compound  space group  system  functional  remark  net spin within the atom's Voronoi cell [electrons]
monoclinic HfO2  P21/c  Si on Hf's site next to Y on Hf's site, charge 0, spin 1/2, about C1 symmetry, nucleus: Si with 5 O at 1.67 to 1.84 Å, part of the defect, 2.95 Å from the atom with the most spin  r²SCAN on HSE06 geometries  a lower, rearranged state exists  -0.005
3C-SiC  F-43m  Ag on Si's site, 3C polytype, charge -1, spin 1, about C3v symmetry, nucleus: Si with 4 C at 1.81 to 1.90 Å, 3.8 Å from the atom with the most spin, mean of 3 alike  r²SCAN on HSE06 geometries  -  0.007